Computed values

Compound & Symmetry & Case & Theory & Result \\
\hline
monoclinic O9Pb3TiZr2 & Pm & (010) in-plane biaxial strain of -0.8% & r2SCAN & maximum first-shell Zr–neighbour separation r_max 2.229 angstrom; strain perpendicular to the (010) plane 0.589 % \\
monoclinic N2OTiZr & Cm & uniaxial strain ∥ [100]: -1.6% & PBEsol & maximum first-shell Zr–neighbour separation r_max 2.410 angstrom; average lateral strain 0.641 % \\